DFT results

| compound | space group | case | theory | remark | result |
|---|---|---|---|---|---|
| amorphous indium gallium oxide with an atomic In:Ga ratio of 1:1 | - | O atom (bonded to 1 In and 2 Ga; 3.20 Å from the defect) at an O vacancy (charge +2; the missing O was bonded to 2 In and 1 Ga; nearest metals In at 2.3 Å, In at 2.4 Å, Ga at 3.3 Å, In at 3.4 Å and In at 3.6 Å) | HSE06 on r2SCAN geometries | such values missed their lab check; a learned potential made the glass | ¹⁷O quadrupolar coupling constant C_Q 4.68 MHz |
| bare, unpassivated (10-10) GaN | - | surface N atom (bonded to 3 Ga, and to Al of the adsorbate; 0.2 Å above the adsorbate-free surface's top heavy atom; one of 2 alike) beside reacted AlMe2Cl (split into CH3AlCl (on Ga and N) and CH3 (on Ga)), coverage 1.01 per nm² | r2SCAN+rVV10 | other products may be lower | shortest N–Ga bond length 1.94 Å; maximum N–Ga bond length 2.02 Å; surface–adsorbate N–Al bond length 1.96 Å |
| free-standing fluorite (Fm-3m) CeO2(100) slab with 6 cation layers | - | with 1 × (O replaced by 2 F) on each face per 29 Å² cell | r2SCAN+rVV10 | not checked against measurements; the k-mesh can miss a band edge | electron affinity from the bulk CBM, averaged over both surfaces 5.80 eV |
| GaF3 bulk | R-3c | etch reaction GaF3(s) + CO(g) → GaF3(CO)(g) | r2SCAN+rVV10 | - | net reaction energy per atom removed 2.31 eV |
| a-SiO2 slab with a surface OH concentration of 4.1 per nm² | - | reaction O-H* + O-Zr(NEt2)3* → (O)2Zr(NEt2)2* + HNEt2 (later ligand exchange; following O-H* + Zr(NEt2)4 → O-Zr(NEt2)3* + HNEt2; the grafted Zr is bonded to one O of the surface), 1.45 nm² cell | r2SCAN+rVV10 | not checked against measurements; may be largely strain; one patch of a glass that a learned potential made | E(separated products) − E(initial state) -0.07 eV; reaction energy to the adsorbed products, before desorption -0.58 eV; desorption energy of the gaseous byproduct 0.51 eV |
| TaC | Fm-3m | Rh on C's site | RPBE on r2SCAN geometries | not checked against measurements | Rh impurity formation energy, referenced to bulk Rh and diamond 3.99 eV |
| monoclinic ZrO2, space group P21/c, with La on 12.5% and W on 6.25% of cation sites | - | stress-free, one quasi-random Zr26La4W2O64 cell | DFT (PBEsol) | the monoclinic phase is strongly distorted | ε_r^S (static, mean) 27.4; lowest principal low-frequency permittivity at constant strain, electronic plus ionic 20.7; ε_2^S (static, ε_1^S ≤ ε_2^S ≤ ε_3^S, principal values) 28.3; highest principal static k value at fixed strain 33.3 |
| the aqueous cleavage of the Zn-Te bond of Zn(OH)(H2O)2-TeH (a cluster model of ZnTe) by OH⁻ | - | 3 further explicit waters, etchant at 1 mol/L, hydrolysis | ωB97M-V/SMD//B3LYP-D4 | this method missed its lab check; the metal has fewer neighbors than in many solids, so may react far more easily than its film; the metal may hold too few waters; ωB97M-V's barriers on metals are below measured ones | gas-phase electronic component of the free-energy barrier at 25 °C 79.2 kJ/mol; continuum solvation component of the Gibbs free energy barrier at 25 °C -41.3 kJ/mol; ΔZPE term of the free-energy barrier ΔG‡ at 25 °C -1.2 kJ/mol; thermal contribution to the activation enthalpy (excluding zero-point energy) at 25 °C -0.5 kJ/mol; entropy term (-TΔS) of the free energy barrier at 25 °C 0.9 kJ/mol |